Calculated properties

DFT-PBE predicts that TiWSi4 in Amm2, No. 38 (remark: doubtful: it includes the strain energy of another functional's geometry) has a heat of formation of -0.21 eV atom⁻¹.
MACE-MPA-0+D3(BJ) (machine-learned potential) predicts that BaPbTi2O6 in Fm-3m has a heat of formation of -2.92 eV atom⁻¹.
DFT-r2SCAN gives Pb2TiVS6 in Pmm2, No. 25 (remark: doubtful: it includes the strain energy of another functional's geometry) a heat of formation of -0.88 eV atom⁻¹.
DFT-r2SCAN predicts that orthorhombic strontium stannate in Pnma, No. 62 (remark: doubtful: it includes the strain energy of another functional's geometry) has a heat of formation of -2.54 eV atom⁻¹.
DFT (LDA) predicts that Al4NPAs2 in Pmm2, No. 25 (remark: doubtful: it includes the strain energy of another functional's geometry) has a heat of formation of -0.01 eV atom⁻¹.
When HgO (Pnma) is measured, the formation enthalpy is -90.7 kJ/mol (298.15 K, red form). revPBE+D3(BJ) predicts that montroydite (HgO) in Pnma has a heat of formation of -0.28 eV atom⁻¹.
DFT-PBE gives GeSi2N4 in P2_1/m, No. 11 (remark: doubtful: it includes the strain energy of another functional's geometry) a heat of formation of -0.65 eV atom⁻¹.
DFT-PBE predicts that BaCaSn2O6 in P4/mmm, No. 123 has a heat of formation of -2.06 eV atom⁻¹.
PET-OMat-S (machine-learned potential) predicts that GaB3N2As2 in Amm2, No. 38 has a heat of formation of 0.24 eV atom⁻¹.
MACE-MPA-0 (machine-learned potential) gives GdGaAl2O6 in Cm, No. 8 a heat of formation of -2.77 eV atom⁻¹.
r²SCAN+D3(BJ) gives ZnSc2SiO6 in I4/m, No. 87 a heat of formation of -2.90 eV atom⁻¹.
DFT-PBEsol gives MgCuAl4O8 in F-43m, No. 216 a heat of formation of -2.69 eV atom⁻¹.
PBE+D3(BJ) predicts that AlB5As6 in Amm2, No. 38 has a heat of formation of 0.50 eV atom⁻¹.
SevenNet-l3i5 (machine-learned potential) predicts that MgSn4O5 in P63mc (remark: doubtful: it relaxed to a cell whose proportions differ from the given one's by over 8%) has a heat of formation of -1.28 eV atom⁻¹.
DFT-PBE predicts that InAlN2 in P3m1 (remark: doubtful: it includes the strain energy of another functional's geometry) has a heat of formation of -0.49 eV atom⁻¹.
PBEsol+D3(BJ) gives GaBNAs in P-6m2, No. 187 (remark: doubtful: it relaxed to a cell whose proportions differ from the given one's by over 8%) a heat of formation of 0.26 eV atom⁻¹.
DFT-PBE gives Ti3Si3N8 in P-6 (remark: doubtful: it includes the strain energy of another functional's geometry) a heat of formation of -1.16 eV atom⁻¹.
DFT-PBEsol gives Sn3Si5 in Pm a heat of formation of 0.11 eV atom⁻¹.
DFT (LDA) gives AlB2P3 in P3m1, No. 156 (remark: doubtful: it includes the strain energy of another functional's geometry) a heat of formation of 0.11 eV atom⁻¹.
PET-OMat-S (machine-learned potential) predicts that FeCo2NiB4 in Pm, No. 6 has a heat of formation of -0.34 eV atom⁻¹.
WC gives TiZr2S6 in Immm, No. 71 (remark: doubtful: it includes the strain energy of another functional's geometry) a heat of formation of -1.32 eV atom⁻¹.
DFT-PBEsol predicts that Au4PbSiP2Bi2 in Amm2, No. 38 has a heat of formation of 0.27 eV atom⁻¹.
DFT-PBE predicts that Cu2CdPbTe4 in I-42m, No. 121 has a heat of formation of -0.18 eV atom⁻¹.
DFT-PBE predicts that Cr6Zn6B in Fd-3m, No. 227 has a heat of formation of 0.20 eV atom⁻¹.
rev-vdW-DF2 predicts that a nanosheet of NbWS4 has a heat of formation of -0.98 eV atom⁻¹.
MACE-MPA-0 (machine-learned potential) gives Nb2TiRe in P2/m, No. 10 a heat of formation of -0.16 eV atom⁻¹.
DFT-PBE predicts that sodium lanthanum titanate in P4/mmm, No. 123 (remark: doubtful: it includes the strain energy of another functional's geometry) has a heat of formation of -3.02 eV atom⁻¹.
DFT-r2SCAN predicts that Cu6InSn in P4/mmm, No. 123 has a heat of formation of 0.04 eV atom⁻¹.
revPBE predicts that MgSc4CdAl2 in R-3m (remark: doubtful: it includes the strain energy of another functional's geometry) has a heat of formation of -0.29 eV atom⁻¹.
PET-OMAD-S (machine-learned potential) predicts that Mo6GaP in Pm-3, No. 200 has a heat of formation of -0.24 eV atom⁻¹.
SevenNet-l3i5 (machine-learned potential) gives Cs2NaAlH6 in Fm-3m, No. 225 a heat of formation of -0.21 eV atom⁻¹.
DFT-PBEsol predicts that HfZr3O8 in C2/m, No. 12 has a heat of formation of -3.55 eV atom⁻¹.